Calculated properties

Crystal; Symmetry; System; Method; Average electron effective mass [m₀]
In2TeSe; P-3m1; -; r²SCAN+rVV10; 0.11
Hf3TiS3Se5; Pm; 2D slab, 1-layer-thick film; HSE06+D3(BJ); 0.40
CsRbNb2N4; F-43m; -; BEEF-vdW; 0.36
CaCdOS; Pmm2; -; DFT-PBEsol; 0.13